DFT results

| Formula | Symmetry | Method | Mean bond length at the V site for 12-fold coordination [Å] |
|---|---|---|---|
| orthorhombic Nb3HfV2GeSi2 | Amm2 | r2SCAN meta-GGA | 2.843 |
| orthorhombic VMoIr10 | Imm2 | r2SCAN meta-GGA | 2.716 |
| TaV3Pt8Ni4 | I222 | r2SCAN meta-GGA | 2.690 |
| orthorhombic V3CrRh20 | Fmm2 | r2SCAN meta-GGA | 2.672 |